Simulation summary

formula  space group  theory  result
SrGaH₅  Pnma, #62  DFT-r2SCAN  average QTAIM charge of Sr 1.55 e; average QTAIM charge of Ga 1.11 e; average QTAIM charge of H -0.53 e
PuMnGe  P6₃/mmc, #194  DFT-r2SCAN  average QTAIM charge of Pu 1.02 e; average QTAIM charge of Mn 0.23 e; average QTAIM charge of Ge -1.25 e